Crystal & System & Theory & Remark & Result \\
\hline
Os + Ir system (two neutral atoms in free space) & b = 0 trajectory on the lowest electronic state found, as a function of relative translational energy & scalar-relativistic r2SCAN & not checked against measurements & distance of closest approach r0 at E = 300 eV 1.000 Å; distance of closest approach r0 at E = 1000 eV 0.771 Å; distance of closest approach r0 at E = 3000 eV 0.585 Å \\
V + Ru system (two neutral atoms in free space) & b = 0 trajectory on the lowest electronic state found, as a function of relative translational energy & scalar-relativistic CCSD(T) & not checked against measurements & distance of closest approach r0 at E = 30 eV 1.200 Å; distance of closest approach r0 at E = 100 eV 0.993 Å; distance of closest approach r0 at E = 300 eV 0.796 Å; distance of closest approach r0 at E = 1000 eV 0.592 Å; distance of closest approach r0 at E = 3000 eV 0.4089 Å \\
Tc + Re system (two neutral atoms in free space) & b = 0 trajectory on the lowest electronic state found, as a function of relative translational energy & scalar-relativistic CCSD(T) & not checked against measurements; lacks spin-orbit coupling, which matters here; less sure, as one determinant describes the pair poorly & distance of closest approach r0 at E = 1 eV 1.711 Å; distance of closest approach r0 at E = 3 eV 1.655 Å; distance of closest approach r0 at E = 10 eV 1.535 Å \\